{"compound": "YMn₁₂B₆", "space_group": "R3̄m, #166", "method": "DFT (PBE)", "unit cell dimension a [Å]": 9.536, "lattice parameter c [Å]": 7.462}
{"compound": "Cu₅Co₃", "space_group": "P6̄m2, #187", "system": "P = 4 GPa", "method": "DFT (PBE)", "unit cell dimension a [Å]": 4.009, "lattice parameter c [Å]": 7.047, "crystallographic density Dx [g/cm3]": 8.372, "nearest-neighbor distance averaged over all atoms [Å]": 2.302, "shortest Co nearest-neighbour distance [Å]": 2.246, "first-shell Co bond distance (max.) [Å]": 2.612}